Cd2AlIn3O8 (R-3m) / MACE-MPA-0 (machine-learned potential) / bulk modulus K 133 GPa
ScGe2 (Cmcm), (100) surface, 3.9 Å film / GGA-PBEsol / DOS within ~0.2 eV of EF 0.921 states/eV per atom
Sc2Pt5Ge (Pbam, No. 55) / r2SCAN meta-GGA / lattice parameter a 5.654 Å / lattice parameter b 11.27 Å / cell length c 4.011 Å
chalcopyrite copper gallium selenide, hafnium dopant on a gallium site, 12.5% Hf doping / HSE06 hybrid DFT (remark: doubtful: the moment doesn't fit the electron count, so bands are partly filled on this k-mesh) / calculated widest band gap in the vicinity of the Fermi level 1.432 eV / calculated HOMO-LUMO gap 0.000 eV / cell spin magnetic moment 0.751 μB / maximum local spin moment 0.407 μB [lab value: undoped CuGaSe2 (chalcopyrite, I-42d): band gap = 1.7 eV]
TaNbNi (Fddd), (100) surface, 7.5 Å film / SG4 / DOS within ~0.2 eV of EF 1.138 states/eV per atom
Ba2CuN2 (I4/mmm, No. 139), neutral interstitial boron atom, 25-site supercell, all Δμ = 0 relative to the elemental phases / DFT-LDA (remark: doubtful: it includes the strain energy of another functional's geometry) / energy of formation -2.57 eV
Zn7S4Se3 (Cm, No. 8), aluminum dopant on a zinc site (site 4 of 7), site fraction 1/14 / GGA-PBEsol (remark: doubtful: the cell, or its vacuum, may be too small for this result) / substitution energy E_sub 1.09 eV
VPtGa (I4mm, No. 107) / DFT-LDA (remark: doubtful: it includes the strain energy of another functional's geometry) / E_f -0.46 eV atom⁻¹
Mn3Fe3Ni4 (P4/mmm, No. 123), (110) surface, t_film = 6.9 Å / GGA-PBEsol / average nearest-neighbor distance 2.416 Å / slab thickness between the outermost nuclei 6.035 Å / separation of the closest pair of atoms 2.298 Å
CaPtGe (P213) / r2SCAN meta-GGA / VRH Poisson's ratio 0.424
Zr2Sn3Se10 (C2/m), sheet, 1 layer / HSE12s / E_vac − E_VBM 6.49 eV
Y2FeIrGa4 (Amm2), (110) surface, 8.9 Å film / r2SCAN meta-GGA (remark: not the ground state) / γ_surf 1.67 J m-2
TiPt, slab cut parallel to the (110) plane, roughly 8 Å in thickness, outermost Pt sites occupied by Au / r2SCAN meta-GGA / E_vac − EF 4.33 eV
KScSe2 (R-3m), (11-20) surface, 7.9 Å film / HISS / conduction band minimum below the vacuum level 2.23 eV
BaBePH (P3m1, No. 156), (11-20) surface, t_film = 17.9 Å / r2SCAN meta-GGA / E_vac − E_VBM 3.78 eV
TaNi (P4/mmm, No. 123), neutral interstitial carbon atom, 32 atoms/cell / HSE06 hybrid DFT / DOS within ~0.4 eV of EF 0.682 states/eV per atom
WSiGe (Cmmm, No. 65) / GGA-PBEsol / DOS within ~0.4 eV of EF 0.202 states/eV per atom
Li2MgBr4 (Cmmm), Au substituting for Mg, 1 in 8 / AM05 / cell spin magnetic moment 1 μB / maximum local spin moment 0.362 μB
Hf2Se3 (C2/c, No. 15) / HSE06 hybrid DFT (remark: doubtful: it includes the strain energy of another functional's geometry) / E_f -1.35 eV atom⁻¹
wurtzite-derived Mg2SbN3 (Cmc21), (110) surface, 10.2 Å film / PBEsol+D3(BJ) / calculated Eg 1.30 eV
As3SeS2Cl3 (R3, No. 146) / AFQMC / crystal binding energy relative to isolated atoms 2.752 eV atom⁻¹
MgZn2Te3 (C2221, No. 20), (110) surface, t_film = 17.7 Å / r2SCAN meta-GGA / E_vac − E_VBM 5.86 eV
Sn2GeSi (Pm, No. 6), antimony dopant on a tin site (site 4 of 6), site fraction 1/12 / HSE06 hybrid DFT (remark: doubtful: it includes the strain energy of another functional's geometry) / substitution energy E_sub 0.63 eV
β-Li3PO4 (Pmn21), N substituting for O (site 3 of 3), 1 in 16 / PBEsol+SOC / cell spin magnetic moment 1 μB / maximum local spin moment 0.521 μB / highest atom-resolved orbital moment mL in absolute value 0.000 μB